Simulation summary

With r²SCAN+rVV10, we obtain for the (010) face of orthorhombic BaCuSe3Y in Cmcm (terminated by half a layer of Ba over half a layer of Ba and 2 Se, from the bulk band edges) an E_vac − E_VBM of 2.23 eV.